With optB88-vdW, we obtain for zinc-blende Si₀.₅Ge₀.₅ (F-43m) a theoretical band gap of 0.66 eV. Measurements on Si0.5Ge0.5 (alloy, amorphous) find an optical gap of 1.45 eV (film, hydrogenated a-Si,Ge:H, about 50 at.% Ge, glow discharge, Tauc plot).